First-principles data

DFT-HSE06 gives Cu on Hf's site in HfSiO4 in I41/amd (charge -1, spin 1, about C2v symmetry, nucleus: O with 1 Si at 1.63 Å and 2 Hf at 2.13 to 2.29 Å, 4.44 Å from the atom with the most spin, mean of 2 alike) a ¹⁷O A$_{iso}$ of -1.73 MHz, an A$_{dip}$(¹⁷O) (A∥ = A$_{iso}$ + 2A_dip) of -1.20 MHz, a ¹⁷O NQCC of -3.10 MHz, an asymmetry parameter of the electric-field-gradient (EFG) tensor of 0.87, an atomic spin population (Voronoi partitioning) of 0.012 electrons and a p-projected spin magnetization within the atom's PAW sphere of 0.011 electrons.
DD-PBE0 on HSE06 geometries gives a complex of an Y dopant on a Zr site and a La dopant on a Zr site in monoclinic zirconium oxide (charge -1, spin 1/2, about C1 symmetry, nucleus: O with 1 Zr at 2.08 Å, 1 O at 2.14 Å, 1 Y at 2.17 Å and 1 La at 2.31 Å, with the most spin) (remark: this charge is never the stable one) a ¹⁷O A$_{iso}$ of -49.9 MHz, an A$_{dip}$(¹⁷O) (A∥ = A$_{iso}$ + 2A_dip) of -86.2 MHz, a ¹⁷O NQCC of -9.31 MHz and an atomic spin population (Voronoi partitioning) of 0.528 electrons.
PBEsol on HSE06 geometries predicts that Sc on Hf's site next to Ta on Hf's site in HfO2 in Pca21 (charge +1, spin 1/2, about C1 symmetry, nucleus: O with 3 Hf at 2.04 to 2.15 Å, 2.75 Å from the atom with the most spin) (remark: the electron may be partly the host's own) has a ¹⁷O A$_{iso}$ of -3.38 MHz, an A$_{dip}$(¹⁷O) (A∥ = A$_{iso}$ + 2A_dip) of -4.76 MHz, a ¹⁷O NQCC of 1.98 MHz and an atomic spin population (Voronoi partitioning) of 0.029 electrons.
r2SCAN on HSE06 geometries gives Ca on Al's site next to Cl on O's site in alpha-Al2O3 in R-3c (charge +1, spin 1/2, about C1 symmetry, nucleus: O with 3 Al at 1.85 to 1.94 Å, 1 Ca at 2.09 Å and 1 O at 2.09 Å, 2.09 Å from the atom with the most spin) (remark: in a test radical the isotropic part was over 25% off the all-electron value) a ¹⁷O A$_{iso}$ of -93.9 MHz and an A$_{dip}$(¹⁷O) (A∥ = A$_{iso}$ + 2A_dip) of -65.1 MHz.
DD-PBE0 on HSE06 geometries predicts that Y on Hf's site in HfZrO4 in Pc (polar orthorhombic phase, Hf and Zr in alternate (001) planes, charge 0, spin 1/2, about C1 symmetry, nucleus: O with 2 Hf at 2.13 to 2.21 Å, 1 Zr at 2.29 Å and 1 O at 2.36 Å, with the most spin) (remark: a lower, rearranged state exists; the defect's images may have set the spin's place) has a ¹⁷O A$_{iso}$ of -47.9 MHz, an A$_{dip}$(¹⁷O) (A∥ = A$_{iso}$ + 2A_dip) of -93.7 MHz, a ¹⁷O NQCC of -9.45 MHz and an atomic spin population (Voronoi partitioning) of 0.596 electrons.
DFT-HSE06 gives a Mn dopant on a La site in hexagonal lanthanum(III) oxide (charge +2, spin 1, about C3v symmetry, nucleus: O with 1 Mn at 1.68 Å and 3 La at 2.72 to 2.85 Å, 1.68 Å from the atom with the most spin, mean of 3 alike) a ¹⁷O A$_{iso}$ of -3.75 MHz, an A$_{dip}$(¹⁷O) (A∥ = A$_{iso}$ + 2A_dip) of -9.97 MHz, a ¹⁷O NQCC of -4.49 MHz, an asymmetry parameter of the electric-field-gradient (EFG) tensor of 0.35, an atomic spin population (Voronoi partitioning) of 0.032 electrons and a site-projected net spin of s character (PAW sphere) of 0.001 electrons.
PBEsol on HSE06 geometries gives a complex of a N dopant on an O site and an Al dopant on a Ge site in rutile germanium oxide in No. 136 (charge +1, spin 1/2, about C1 symmetry, nucleus: O with 3 Ge at 1.85 to 1.92 Å, 2.5 Å from the atom with the most spin) (remark: this charge is never the stable one) a ¹⁷O A$_{iso}$ of -4.80 MHz, an A$_{dip}$(¹⁷O) (A∥ = A$_{iso}$ + 2A_dip) of -4.59 MHz, a ¹⁷O NQCC of 7.38 MHz and an atomic spin population (Voronoi partitioning) of 0.025 electrons.
DFT-HSE06 predicts that Hf on Si's site next to Hf on Si's site in alpha-quartz SiO2 in P3221 (charge -1, spin 1/2, about C1 symmetry, nucleus: O with 2 Si at 1.61 to 1.62 Å, 3.57 Å from the atom with the most spin) has a ¹⁷O A$_{iso}$ of -16.6 MHz, an A$_{dip}$(¹⁷O) (A∥ = A$_{iso}$ + 2A_dip) of -1.21 MHz, a ¹⁷O NQCC of -5.25 MHz, an asymmetry parameter of the electric-field-gradient (EFG) tensor of 0.26, an atomic spin population (Voronoi partitioning) of 0.032 electrons and a site-projected net spin of s character (PAW sphere) of 0.002 electrons.
DFT-HSE06 gives a Br dopant on an O site in β-gallia (charge +2, spin 1/2, on the O site with 3 Ga at a mean 1.91 Å, about C1 symmetry, nucleus: O with 3 Ga at 1.93 to 2.16 Å, with the most spin) (remark: this charge is never the stable one) a ¹⁷O A$_{iso}$ of -73.3 MHz, an A$_{dip}$(¹⁷O) (A∥ = A$_{iso}$ + 2A_dip) of -102 MHz, a ¹⁷O NQCC of -9.35 MHz, an asymmetry parameter of the electric-field-gradient (EFG) tensor of 0.48, an atomic spin population (Voronoi partitioning) of 0.645 electrons and a site-projected net spin of s character (PAW sphere) of 0.014 electrons.